First-principles data

According to rVV10, a nanosheet of TiVPtSe6 (Cm) (1 layer) has a CBM depth below vacuum of 5.2 eV.